Calculated properties

Calculations on Cu2HgSiSeS2Te [Cm] (-1.5% uniaxial strain along [100], other dimensions held) with SevenNet-l3i5 (machine-learned potential) yield a lowest zone-center optical phonon frequency (negative if imaginary) of 20.98 cm⁻¹.

Calculations on Hf<sub>2</sub>RhPt<sub>3</sub> intermetallic [No. 99] with PBEsol yield a lowest zone-center optical phonon frequency (negative if imaginary) of 63.85 cm⁻¹.

With HSE06, we obtain for the zirconium sulfide Zr<sub>2</sub>S [No. 164] a lowest zone-center optical phonon frequency (negative if imaginary) of 131.7 cm⁻¹.

With PBEsol, we obtain for the magnesium cadmium zinc telluride Mg<sub>2</sub>CdZnTe<sub>4</sub> [No. 111] a lowest zone-center optical phonon frequency (negative if imaginary) of 40.09 cm⁻¹, a mean clamped-ion dielectric constant of 7.067, a long-wavelength index of refraction (isotropic average) of 2.658 and a birefringence Δn (n<sub>e</sub> − n<sub>o</sub>) of -0.032.

Calculations on stannite-type Cu<sub>2</sub>ZnGeSe<sub>4</sub> (-1.2% uniaxial strain along [100]) with PET-MAD-S 1.6 (machine-learned potential) yield a lowest zone-center optical phonon frequency (negative if imaginary) of 62.38 cm⁻¹.

Calculations on SrTiF5 [C2/c] (at 4.5 GPa) with PBEsol yield a lowest zone-center optical phonon frequency (negative if imaginary) of 49.26 cm⁻¹.

With PBEsol, we obtain for Ge<sub>2</sub>Sn<sub>5</sub>C [No. 25] a lowest zone-center optical phonon frequency (negative if imaginary) of 36.83 cm⁻¹.

Calculations on AgZnSbO<sub>4</sub> [No. 82] with r²SCAN yield a lowest zone-center optical phonon frequency (negative if imaginary) of 53.65 cm⁻¹.

Calculations on the magnesium titanium carbide MgTi<sub>2</sub>C [No. 160] with MACE-MPA-0 (machine-learned potential) yield a lowest zone-center optical phonon frequency (negative if imaginary) of 97.28 cm⁻¹.

With r²SCAN, we obtain for Sr2Bi2O7 [Imma] (+1% biaxial strain in the (010) plane, other dimensions held) a lowest zone-center optical phonon frequency (negative if imaginary) of 52.11 cm⁻¹.

With PBEsol, we obtain for TiTaMg<sub>2</sub> intermetallic [No. 123] a lowest zone-center optical phonon frequency (negative if imaginary) of 103.1 cm⁻¹.

With PBEsol, we obtain for Na<sub>2</sub>BaSiS<sub>4</sub> [No. 121] a lowest zone-center optical phonon frequency (negative if imaginary) of 75.59 cm⁻¹, a mean clamped-ion dielectric constant of 4.411, a long-wavelength index of refraction (isotropic average) of 2.100 and a birefringence Δn (n<sub>e</sub> − n<sub>o</sub>) of 0.067.

Calculations on B4 MgSe (-1.5% biaxial strain in the (10-10) plane) with BLYP yield a lowest zone-center optical phonon frequency (negative if imaginary) of 63.55 cm⁻¹.

With PET-MAD-S 1.6 (machine-learned potential), we obtain for CsCl-type NiAl (+2% uniaxial strain along [110]) a lowest zone-center optical phonon frequency (negative if imaginary) of 288.6 cm⁻¹.

With r²SCAN, we obtain for the lithium copper gallium selenide LiCuGa<sub>2</sub>Se<sub>4</sub> [No. 121] (+0.5% uniaxial strain along [100]) a lowest zone-center optical phonon frequency (negative if imaginary) of 71.05 cm⁻¹.

Calculations on Rh2AuAl [P4/mmm] with HSE06 yield a lowest zone-center optical phonon frequency (negative if imaginary) of 81.81 cm⁻¹.

With r²SCAN+D3(BJ), we obtain for BiSBr [No. 186] a lowest zone-center optical phonon frequency (negative if imaginary) of 19.30 cm⁻¹, an orientation-averaged phonon thermal conductivity at 300 K of 2.329 W/mK, a lattice thermal conductivity κ<sub>⊥</sub> (normal to c) at 300 K of 3.169 W/mK, a κ<sub>L</sub> along the c axis at 300 K of 0.649 W/mK and an orientation-averaged phonon thermal conductivity at 300 K for isotopically pure material of 2.339 W/mK.

With PBEsol, we obtain for monoclinic SnCaSi2O7 [#5] a lowest zone-center optical phonon frequency (negative if imaginary) of 89.39 cm⁻¹, a mean clamped-ion dielectric constant of 3.295 and a long-wavelength index of refraction (isotropic average) of 1.815.

Calculations on the iron cobalt aluminum carbide FeCo<sub>2</sub>AlC [No. 123] (-2% biaxial strain in the (100) plane) with MACE-MPA-0 (machine-learned potential) yield a lowest zone-center optical phonon frequency (negative if imaginary) of 132.1 cm⁻¹.

Calculations on double perovskite Ba<sub>2</sub>InTaO<sub>6</sub> with HSE06 yield a lowest zone-center optical phonon frequency (negative if imaginary) of 56.98 cm⁻¹.

Calculations on Cu<sub>2</sub>TeBr<sub>6</sub> [No. 148] (+2.4% uniaxial strain along [1-100], other dimensions held) with HSE06+D3 yield a lowest zone-center optical phonon frequency (negative if imaginary) of 38.58 cm⁻¹.

Calculations on the strontium calcium fluoride SrCa<sub>2</sub>F<sub>6</sub> [No. 162] with PET-OMat-S (machine-learned potential) yield a lowest zone-center optical phonon frequency (negative if imaginary) of 86.98 cm⁻¹.

Calculations on CaAlGa<sub>3</sub> intermetallic [No. 119] with PBEsol yield a lowest zone-center optical phonon frequency (negative if imaginary) of 12.77 cm⁻¹.

With HSE06, we obtain for BaAu2P4 [Fddd] a lowest zone-center optical phonon frequency (negative if imaginary) of 19.96 cm⁻¹.

Calculations on the magnesium zinc oxide Mg<sub>3</sub>ZnO<sub>4</sub> [No. 129] (-0.75% biaxial strain in the (001) plane) with PBEsol yield a lowest zone-center optical phonon frequency (negative if imaginary) of 89.50 cm⁻¹, an orientation-averaged phonon thermal conductivity at 300 K of 19.40 W/mK, a lattice thermal conductivity κ<sub>⊥</sub> (normal to c) at 300 K of 21.87 W/mK, a κ<sub>L</sub> along the c axis at 300 K of 14.45 W/mK and an orientation-averaged phonon thermal conductivity at 300 K for isotopically pure material of 20.16 W/mK.

Calculations on Al<sub>2</sub>CO [No. 122] with PBEsol yield a lowest zone-center optical phonon frequency (negative if imaginary) of 265.2 cm⁻¹, a mean clamped-ion dielectric constant of 5.718, an orientation-averaged phonon thermal conductivity at 300 K of 43.11 W/mK, a lattice thermal conductivity κ<sub>⊥</sub> (normal to c) at 300 K of 40.89 W/mK, a κ<sub>L</sub> along the c axis at 300 K of 47.54 W/mK and an orientation-averaged phonon thermal conductivity at 300 K for isotopically pure material of 43.17 W/mK.

Calculations on beta1-Cu3Al [Fm-3m] (+1.5% uniaxial strain along [111], other dimensions held) with EAM (force field) yield a lowest zone-center optical phonon frequency (negative if imaginary) of 190.6 cm⁻¹.

Calculations on LaCuAlSi2 [I4mm] with PET-OMat-S (machine-learned potential) yield a lowest zone-center optical phonon frequency (negative if imaginary) of 97.71 cm⁻¹.

With EAM (force field), we obtain for PtAl7 [C2/m] a lowest zone-center optical phonon frequency (negative if imaginary) of 96.84 cm⁻¹.

With optPBE-vdW, we obtain for Pt<sub>2</sub>CoAl intermetallic [No. 123] a lowest zone-center optical phonon frequency (negative if imaginary) of 66.06 cm⁻¹.

Calculations on BaCdIn<sub>3</sub> intermetallic [No. 119] with MACE-MPA-0 (machine-learned potential) yield a lowest zone-center optical phonon frequency (negative if imaginary) of 14.08 cm⁻¹.

With PBEsol, we obtain for RbKLiRhH<sub>6</sub> [No. 156] a lowest zone-center optical phonon frequency (negative if imaginary) of 63.18 cm⁻¹, a mean clamped-ion dielectric constant of 3.197 and a long-wavelength index of refraction (isotropic average) of 1.788.